Simulation summary

Crystal	Space group	System	Method	Result
RbAgPdSe2	P21/m, #11	-	r2SCAN+rVV10	B0 48 GPa
Ba2FeN	I4/mcm, #140	double counting: fixed, bands: r2scan, kelvin: 600	r2SCAN+DMFT at 600 K with a fixed double counting	magnetic-ion character at the poorer band edge in DMFT, set to 0 if gapless or if a wide band determines the gap 0.00 %
V3BrF7	P42/mmc	-	r2SCAN+U	crystal density 3.56 g/cm3; energy above the convex hull of competing phases 87 meV atom⁻¹
Mn4CN	P4122, #91	-	r2SCAN+rVV10	degree of spin polarisation of a current flowing in the best direction 8 %